First-principles data

Within r2SCAN+rVV10 with HSE06 band edges, a film of cubic antiperovskite Ca3PN(100) on PbFCl-type barium hydride chloride (001) is found to have a VBO (Ca3PN relative to BaHCl) of 2.69 eV and a CBO (Ca3PN relative to BaHCl) of -0.120 eV.
a film of tetragonal Ga2AsP(100) [zincblende (110)] on tetragonal zinc germanium phosphide (110) was studied in r2SCAN+rVV10 with HSE06 band edges, where its VBO (Ga2AsP relative to ZnGeP2) equals 0.226 eV and its CBO (Ga2AsP relative to ZnGeP2) equals 0.119 eV.
Within r2SCAN+rVV10 with HSE06 band edges, a film of orthorhombic disilicon dinitride oxide (100) on hexagonal copper aluminum oxide (11-20) is found to have a VBO (Si2N2O relative to CuAlO2) of -0.288 eV and a CBO (Si2N2O relative to CuAlO2) of 2.86 eV.
a film of cubic indium arsenide (110) on cubic xenon(110) was studied in r2SCAN+rVV10 with HSE06 band edges, where its VBO (InAs relative to Xe) equals 3.28 eV and its CBO (InAs relative to Xe) equals -3.40 eV.